DFT results

Crystal, Space group, Method, Lowest zone-center optical phonon frequency (negative if imaginary) [cm^-1]
monoclinic Pt2Co2SiSn3, "Pm, #6", PET-OMat-S (machine-learned potential), 46.54